Formula & Symmetry & System & Method & Remark & Result \\
\hline
monoclinic TaV$_5$O$_{12}$ & C2/m, #12 & - & PET-OMat-S (machine-learned potential) & - & Voigt–Reuss–Hill shear modulus 107.8 GPa; E$_{Hill}$ 278.7 GPa; Poisson's ratio (Voigt–Reuss–Hill average) 0.292; isotropic aggregate V$_P$ 8.218 km s⁻¹; shear sound speed (polycrystalline) 4.452 km s⁻¹; Debye characteristic temperature from elastic data 672.5 K \\
trigonal ordered In$_{0.25}$Al$_{0.75}$P$_{0.25}$As$_{0.75}$ & P3m1, #156 & - & PET-MAD-S 1.6 (machine-learned potential) & - & Voigt–Reuss–Hill shear modulus 36.37 GPa; E$_{Hill}$ 92.55 GPa; second-order elastic constant C$_{11}$ 120.4 GPa; second-order elastic constant C$_{12}$ 47.94 GPa; second-order elastic constant C$_{13}$ 32.35 GPa; second-order elastic constant C$_{33}$ 144.1 GPa \\
tetragonal Ta$_8$Cr & I4/mmm, #139 & - & MACE-MPA-0 (machine-learned potential) & - & Voigt–Reuss–Hill shear modulus 53.45 GPa; E$_{Hill}$ 147.8 GPa; second-order elastic constant C$_{11}$ 289.1 GPa; second-order elastic constant C$_{12}$ 167.8 GPa; second-order elastic constant C$_{13}$ 172.2 GPa; second-order elastic constant C$_{33}$ 284.6 GPa \\
orthorhombic BaPtAl$_2$ & Cmcm, #63 & - & PET-OMat-S (machine-learned potential) & - & Voigt–Reuss–Hill shear modulus 27.18 GPa; E$_{Hill}$ 70.08 GPa; Poisson's ratio (Voigt–Reuss–Hill average) 0.289; isotropic aggregate V$_P$ 3.750 km s⁻¹; shear sound speed (polycrystalline) 2.043 km s⁻¹; Debye characteristic temperature from elastic data 233.2 K \\
tetragonal V$_3$Ta$_2$Al & P4/mmm, #123 & in the unit cell of V$_3$W$_2$Al & PET-OMat-S (machine-learned potential) & - & Voigt–Reuss–Hill shear modulus 63.28 GPa; E$_{Hill}$ 172.0 GPa; second-order elastic constant C$_{11}$ 276.2 GPa; second-order elastic constant C$_{12}$ 184.8 GPa; second-order elastic constant C$_{13}$ 152.2 GPa; second-order elastic constant C$_{33}$ 302.6 GPa \\
trigonal CdHgZnTe$_3$ & P3m1, #156 & - & MACE-MPA-0 (machine-learned potential) & - & Voigt–Reuss–Hill shear modulus 14.50 GPa; E$_{Hill}$ 38.53 GPa; second-order elastic constant C$_{11}$ 59.81 GPa; second-order elastic constant C$_{12}$ 27.36 GPa; second-order elastic constant C$_{13}$ 22.87 GPa; second-order elastic constant C$_{33}$ 71.11 GPa \\
tetragonal NiCu$_4$Ag$_4$ & I4/mmm, #139 & - & PET-OMat-S (machine-learned potential) & - & Voigt–Reuss–Hill shear modulus 30.46 GPa; E$_{Hill}$ 84.10 GPa; second-order elastic constant C$_{11}$ 152.0 GPa; second-order elastic constant C$_{12}$ 86.10 GPa; second-order elastic constant C$_{13}$ 112.1 GPa; second-order elastic constant C$_{33}$ 130.1 GPa \\
hexagonal SrAu$_3$Al$_2$ & P6/mmm, #191 & - & SevenNet-0 (machine-learned potential) & - & Voigt–Reuss–Hill shear modulus 17.54 GPa; E$_{Hill}$ 49.30 GPa; second-order elastic constant C$_{11}$ 98.72 GPa; second-order elastic constant C$_{12}$ 67.14 GPa; second-order elastic constant C$_{13}$ 87.83 GPa; second-order elastic constant C$_{33}$ 144.1 GPa \\
hexagonal VPtAl & P6$_3$/mmc, #194 & - & MACE-MPA-0 (machine-learned potential) & - & Voigt–Reuss–Hill shear modulus 35.94 GPa; E$_{Hill}$ 100.1 GPa; second-order elastic constant C$_{11}$ 257.1 GPa; second-order elastic constant C$_{12}$ 166.3 GPa; second-order elastic constant C$_{13}$ 81.61 GPa; second-order elastic constant C$_{33}$ 243.6 GPa \\
rhombohedral Co$_2$Ni$_2$Cu & R3m, #160 & - & EAM (force field) & - & Voigt–Reuss–Hill shear modulus 71.83 GPa; E$_{Hill}$ 188.1 GPa; second-order elastic constant C$_{11}$ 288.7 GPa; second-order elastic constant C$_{12}$ 117.1 GPa; second-order elastic constant C$_{13}$ 91.28 GPa; second-order elastic constant C$_{33}$ 303.7 GPa \\
monoclinic Cu$_2$HgGeS$_2$Te$_2$ & C2, #5 & - & SevenNet-l3i5 (machine-learned potential) & - & Voigt–Reuss–Hill shear modulus 16.56 GPa; E$_{Hill}$ 45.27 GPa; Poisson's ratio (Voigt–Reuss–Hill average) 0.367; isotropic aggregate V$_P$ 3.604 km s⁻¹; shear sound speed (polycrystalline) 1.652 km s⁻¹; Debye characteristic temperature from elastic data 190.5 K \\
trigonal In$_3$Ga$_3$Sb$_2$As$_4$ & P3m1, #156 & - & vdW-DF2 & - & Voigt–Reuss–Hill shear modulus 19.60 GPa; E$_{Hill}$ 49.61 GPa; second-order elastic constant C$_{11}$ 60.10 GPa; second-order elastic constant C$_{12}$ 24.42 GPa; second-order elastic constant C$_{13}$ 16.91 GPa; second-order elastic constant C$_{33}$ 81.44 GPa \\
orthorhombic CoNi$_5$Ge$_3$ & Amm2, #38 & - & MACE-MPA-0 (machine-learned potential) & - & Voigt–Reuss–Hill shear modulus 64.56 GPa; E$_{Hill}$ 172.7 GPa; Poisson's ratio (Voigt–Reuss–Hill average) 0.337; isotropic aggregate V$_P$ 5.445 km s⁻¹; shear sound speed (polycrystalline) 2.699 km s⁻¹; Debye characteristic temperature from elastic data 395.3 K \\
Hf3ScAs2 & P-4m2 & - & PET-OMat-S (machine-learned potential) & - & Voigt–Reuss–Hill shear modulus 48.70 GPa; E$_{Hill}$ 128.5 GPa; second-order elastic constant C$_{11}$ 156.6 GPa; second-order elastic constant C$_{12}$ 100.4 GPa; second-order elastic constant C$_{13}$ 83.78 GPa; second-order elastic constant C$_{33}$ 225.0 GPa \\
monoclinic CoCu$_2$Sn$_4$ & C2/m, #12 & - & PET-OMat-S (machine-learned potential) & - & Voigt–Reuss–Hill shear modulus 37.18 GPa; E$_{Hill}$ 96.57 GPa; Poisson's ratio (Voigt–Reuss–Hill average) 0.299; isotropic aggregate V$_P$ 3.983 km s⁻¹; shear sound speed (polycrystalline) 2.134 km s⁻¹; Debye characteristic temperature from elastic data 265.0 K \\
rhombohedral Y$_2$AsPO$_6$ & R3m, #160 & - & MACE-MPA-0+D3(BJ) (machine-learned potential) & - & Voigt–Reuss–Hill shear modulus 18.66 GPa; E$_{Hill}$ 51.83 GPa; second-order elastic constant C$_{11}$ 132.9 GPa; second-order elastic constant C$_{12}$ 94.93 GPa; second-order elastic constant C$_{13}$ 56.58 GPa; second-order elastic constant C$_{33}$ 75.31 GPa \\
cubic Ba$_2$MgSO$_6$ & Fm$\bar{3}$m, #225 & - & DFT (PBEsol) & - & Voigt–Reuss–Hill shear modulus 76.75 GPa; E$_{Hill}$ 194.2 GPa; second-order elastic constant C$_{11}$ 194.2 GPa; second-order elastic constant C$_{12}$ 109.5 GPa; second-order elastic constant C$_{44}$ 114.2 GPa \\
LaLu5Ru4Ni2 & I4/mmm & - & PET-OMat-S (machine-learned potential) & - & Voigt–Reuss–Hill shear modulus 45.06 GPa; E$_{Hill}$ 118.4 GPa; second-order elastic constant C$_{11}$ 165.1 GPa; second-order elastic constant C$_{12}$ 90.72 GPa; second-order elastic constant C$_{13}$ 65.41 GPa; second-order elastic constant C$_{33}$ 179.6 GPa \\
monoclinic ordered Li$_{0.5}$Na$_{0.5}$BiSe$_2$ & P2/m, #10 & - & PET-OMat-S (machine-learned potential) & - & Voigt–Reuss–Hill shear modulus 20.06 GPa; E$_{Hill}$ 50.54 GPa; Poisson's ratio (Voigt–Reuss–Hill average) 0.260; isotropic aggregate V$_P$ 3.198 km s⁻¹; shear sound speed (polycrystalline) 1.822 km s⁻¹; Debye characteristic temperature from elastic data 202.9 K \\
AlSe2 & P1 & - & DFT (PBEsol) & doubtful: this method may have relaxed the cell to another structure than the given one & Voigt–Reuss–Hill shear modulus 18.90 GPa; E$_{Hill}$ 46.43 GPa \\
monoclinic AgHg$_2$InS$_4$ & Cm, #8 & - & PET-MAD-S 1.6 (machine-learned potential) & - & Voigt–Reuss–Hill shear modulus 12.16 GPa; E$_{Hill}$ 33.81 GPa; Poisson's ratio (Voigt–Reuss–Hill average) 0.390; isotropic aggregate V$_P$ 3.315 km s⁻¹; shear sound speed (polycrystalline) 1.408 km s⁻¹; Debye characteristic temperature from elastic data 161.1 K \\
Ti2MoCu & Fm-3m & - & PET-OMat-S (machine-learned potential) & - & Voigt–Reuss–Hill shear modulus 54.62 GPa; E$_{Hill}$ 145.5 GPa; second-order elastic constant C$_{11}$ 209.9 GPa; second-order elastic constant C$_{12}$ 111.7 GPa; second-order elastic constant C$_{44}$ 58.65 GPa; Poisson's ratio (Voigt–Reuss–Hill average) 0.332 \\
orthorhombic Hf$_2$ZrNi$_4$Si$_4$ & Immm, #71 & - & MACE-MPA-0 (machine-learned potential) & - & Voigt–Reuss–Hill shear modulus 106.4 GPa; E$_{Hill}$ 264.6 GPa; Poisson's ratio (Voigt–Reuss–Hill average) 0.243; isotropic aggregate V$_P$ 6.096 km s⁻¹; shear sound speed (polycrystalline) 3.552 km s⁻¹; Debye characteristic temperature from elastic data 484.1 K \\
GaAl6N4As3 & R3m & - & PET-MAD-S 1.6 (machine-learned potential) & - & Voigt–Reuss–Hill shear modulus 57.13 GPa; E$_{Hill}$ 147.0 GPa; second-order elastic constant C$_{11}$ 181.5 GPa; second-order elastic constant C$_{12}$ 58.81 GPa; second-order elastic constant C$_{13}$ 76.22 GPa; second-order elastic constant C$_{33}$ 271.1 GPa \\